First-principles data

MACE-MPA-0 (machine-learned potential) predicts that Ta3Nb2Pt [Cmmm] (remark: doubtful: the cell and its end members may not have kept one structure) has a formation energy referenced to the Cmmm phases of Nb$_{5}$Pt and Ta$_{5}$Pt of -31.83 meV per atom.